Computed values

optB86b-vdW run on ZnAl [R3̄m], neutral V_{Al}, supercell size: 50 atoms, chemical potential limit: Zn-rich (remark: doubtful: it includes the strain energy of another functional's geometry) finished: formation energy = 0.7 eV